Simulation summary

the P63mc phase of AlN incorporating 3.0×10²¹ S atoms per cm³ in place of 6.25% of its N atoms (periodic array of neutral dopants, at the undoped r2SCAN lattice, no spin-orbit coupling) was studied in LAK on r2SCAN geometries (remark: not checked against measurements), where its theoretical mean energy of the majority-spin impurity band in the gap (above the valence band edge) equals 3.32 eV, its theoretical bottom of the majority-spin impurity band in the gap (above the valence band edge) equals 2.79 eV, its theoretical top of the majority-spin impurity band in the gap (above the valence band edge) equals 3.59 eV, its filling of the majority-spin impurity band in the gap equals 100 %, its share on S of the majority-spin impurity band in the gap equals 1 % and its share on S's neighbors of the majority-spin impurity band in the gap equals 38 %.
InP (F-43m) with Pb on 3.12% of the In sites (6.1×10²⁰ cm⁻³) (periodic array of neutral dopants, at the undoped r2SCAN+rVV10 lattice, no spin-orbit coupling) was studied in TASK on r2SCAN geometries (remark: not checked against measurements), where its theoretical mean energy of the majority-spin impurity band in the gap (above the valence band edge) equals 1.16 eV, its theoretical bottom of the majority-spin impurity band in the gap (above the valence band edge) equals 0.87 eV, its theoretical top of the majority-spin impurity band in the gap (above the valence band edge) equals 1.22 eV, its filling of the majority-spin impurity band in the gap equals 99 %, its share on Pb of the majority-spin impurity band in the gap equals 28 % and its share on Pb's neighbors of the majority-spin impurity band in the gap equals 51 %.
Within TASK on r2SCAN geometries, GaAlAs₂ (P-4m2) doped with oxygen to 6.8×10²⁰ cm⁻³ (3.12% of the arsenic sites) (ordered alloy, periodic array of neutral dopants, at the undoped r2SCAN lattice, site symmetry m, no spin-orbit coupling) (remark: not checked against measurements; another form is close in energy, and other methods may prefer it) is found to have a theoretical mean energy of the majority-spin impurity band in the gap (above the valence band edge) of 0.97 eV, a theoretical bottom of the majority-spin impurity band in the gap (above the valence band edge) of 0.76 eV, a theoretical top of the majority-spin impurity band in the gap (above the valence band edge) of 1.03 eV, a filling of the majority-spin impurity band in the gap of 100 %, a share on O of the majority-spin impurity band in the gap of 8 % and a share on O's neighbors of the majority-spin impurity band in the gap of 43 %.
Within TASK on r2SCAN+rVV10 geometries, 2H-MoTe₂ (space group P63/mmc) with Ti replacing 4.17% of the Mo atoms (5.4×10²⁰ cm⁻³) (bulk layered crystal, periodic array of neutral dopants, at the undoped r2SCAN+rVV10 lattice, site symmetry mm2, no spin-orbit coupling) (remark: not checked against measurements; another form is close in energy, and other methods may prefer it) is found to have a theoretical mean energy of the majority-spin impurity band in the gap (above the valence band edge) of 0.77 eV, a theoretical bottom of the majority-spin impurity band in the gap (above the valence band edge) of 0.59 eV, a theoretical top of the majority-spin impurity band in the gap (above the valence band edge) of 0.86 eV, a filling of the majority-spin impurity band in the gap of 0.0 %, a share on Ti of the majority-spin impurity band in the gap of 1 % and a share on Ti's neighbors of the majority-spin impurity band in the gap of 6 %.
Within r²SCAN, SiGe (F-43m) with Mn on 1.56% of the Ge sites (3.7×10²⁰ cm⁻³) (ordered alloy, periodic array of neutral dopants, at the undoped r2SCAN lattice, no spin-orbit coupling) (remark: not checked against measurements; its carriers are neither clearly free nor bound; the valence band edge is ill-defined) is found to have a theoretical mean energy of the majority-spin impurity band in the gap (above the valence band edge) of 0.32 eV, a theoretical bottom of the majority-spin impurity band in the gap (above the valence band edge) of 0.10 eV, a theoretical top of the majority-spin impurity band in the gap (above the valence band edge) of 0.52 eV, a filling of the majority-spin impurity band in the gap of 4 %, a share on Mn of the majority-spin impurity band in the gap of 23 % and a share on Mn's neighbors of the majority-spin impurity band in the gap of 21 %.
P6_3mc AlN with a substitutional Sn_Al concentration of 6.7×10²⁰ cm⁻³ (1.39% of Al sites) (periodic array of neutral dopants, at the undoped r2SCAN lattice, no spin-orbit coupling) was studied in r²SCAN (remark: not checked against measurements), where its theoretical mean energy of the majority-spin impurity band in the gap (above the valence band edge) equals 3.69 eV, its theoretical bottom of the majority-spin impurity band in the gap (above the valence band edge) equals 3.59 eV, its theoretical top of the majority-spin impurity band in the gap (above the valence band edge) equals 3.72 eV, its filling of the majority-spin impurity band in the gap equals 100 %, its share on Sn of the majority-spin impurity band in the gap equals 31 % and its share on Sn's neighbors of the majority-spin impurity band in the gap equals 53 %.
Within LAK on r2SCAN+rVV10 geometries, 2H-WSe₂ (space group P63/mmc) with F replacing 1% of the Se atoms (3.2×10²⁰ cm⁻³) (bulk layered crystal, periodic array of neutral dopants, at the undoped r2SCAN+rVV10 lattice, site symmetry m, no spin-orbit coupling) (remark: not checked against measurements; another form is close in energy, and other methods may prefer it) is found to have a theoretical mean energy of the majority-spin impurity band in the gap (above the valence band edge) of 0.21 eV, a theoretical bottom of the majority-spin impurity band in the gap (above the valence band edge) of 0.21 eV, a theoretical top of the majority-spin impurity band in the gap (above the valence band edge) of 0.22 eV, a filling of the majority-spin impurity band in the gap of 100 %, a share on F of the majority-spin impurity band in the gap of 6 % and a share on F's neighbors of the majority-spin impurity band in the gap of 60 %.
Within LAK on r2SCAN+rVV10 geometries, 2H-MoTe₂ (space group P63/mmc) with F replacing 1% of the Te atoms (2.6×10²⁰ cm⁻³) (bulk layered crystal, periodic array of neutral dopants, at the undoped r2SCAN+rVV10 lattice, site symmetry m, no spin-orbit coupling) (remark: not checked against measurements; another form is close in energy, and other methods may prefer it) is found to have a theoretical mean energy of the majority-spin impurity band in the gap (above the valence band edge) of 0.19 eV, a theoretical bottom of the majority-spin impurity band in the gap (above the valence band edge) of 0.19 eV, a theoretical top of the majority-spin impurity band in the gap (above the valence band edge) of 0.20 eV, a filling of the majority-spin impurity band in the gap of 100 %, a share on F of the majority-spin impurity band in the gap of 4 % and a share on F's neighbors of the majority-spin impurity band in the gap of 49 %.
Within r²SCAN, MgZnO₂ (Pmc2₁) with 6.25% Mo substitution for Zn (1.3×10²¹ cm⁻³) (ordered alloy, periodic array of neutral dopants, at the undoped r2SCAN lattice, site symmetry 1, no spin-orbit coupling) (remark: not checked against measurements; another form is close in energy, and other methods may prefer it; dopant states pin the Fermi level, so the carrier count is an estimate) is found to have a theoretical mean energy of the majority-spin impurity band in the gap (above the valence band edge) of 1.96 eV, a theoretical bottom of the majority-spin impurity band in the gap (above the valence band edge) of 1.87 eV, a theoretical top of the majority-spin impurity band in the gap (above the valence band edge) of 2.05 eV, a filling of the majority-spin impurity band in the gap of 100 %, a share on Mo of the majority-spin impurity band in the gap of 79 % and a share on Mo's neighbors of the majority-spin impurity band in the gap of 15 %.
Within r2SCAN on r2SCAN+rVV10 geometries, 2H-MoTe₂ (space group P63/mmc) with N replacing 2.08% of the Te atoms (5.4×10²⁰ cm⁻³) (bulk layered crystal, periodic array of neutral dopants, at the undoped r2SCAN+rVV10 lattice, no spin-orbit coupling) (remark: not checked against measurements; its carriers are neither clearly free nor bound; the valence band edge is ill-defined) is found to have a theoretical mean energy of the majority-spin impurity band in the gap (above the valence band edge) of 0.12 eV, a theoretical bottom of the majority-spin impurity band in the gap (above the valence band edge) of 0.03 eV, a theoretical top of the majority-spin impurity band in the gap (above the valence band edge) of 0.21 eV, a filling of the majority-spin impurity band in the gap of 83 %, a share on N of the majority-spin impurity band in the gap of 7 % and a share on N's neighbors of the majority-spin impurity band in the gap of 14 %.
ZnTe:In (F-43m, [In] = 1.1×10²¹ cm⁻³, 6.25% of the Zn sublattice) (periodic array of neutral dopants, at the undoped r2SCAN+rVV10 lattice, no spin-orbit coupling) was studied in TASK on r2SCAN geometries (remark: not checked against measurements), where its theoretical mean energy of the majority-spin impurity band in the gap (above the valence band edge) equals 1.93 eV, its theoretical bottom of the majority-spin impurity band in the gap (above the valence band edge) equals 1.64 eV, its theoretical top of the majority-spin impurity band in the gap (above the valence band edge) equals 2.00 eV, its filling of the majority-spin impurity band in the gap equals 100 %, its share on In of the majority-spin impurity band in the gap equals 28 % and its share on In's neighbors of the majority-spin impurity band in the gap equals 56 %.